Computed values

Q: What does r²SCAN+rVV10 give for the (001) surface plane of strontium selenogallate (Cccm) (outermost layer a half layer of Sr, subsurface Se)?
A: The shift of the outer Sr atoms toward the vacuum, relative to the slab midplane is -0.61 Å.

Task: estimate the r²SCAN result for the (100) surface of Tl2Zn(SO4)2·6H2O (P21/c) (ending in O over O and TlH).
Answer: shift of the outer O atoms toward the vacuum, relative to the slab midplane -0.14 Å

Task: estimate the r²SCAN+rVV10 result for the (010) surface plane of Rb2MnTe2 (rubidium manganese telluride) (Ibam) (outermost layer Rb, subsurface Te).
Answer: shift of the outer Rb atoms toward the vacuum, relative to the slab midplane -0.02 Å

Q: What does r²SCAN give for the (20-1) surface of KGdPdO3 (C2/m) (ending in O over K)?
A: The shift of the outer O atoms toward the vacuum, relative to the slab midplane is -0.28 Å.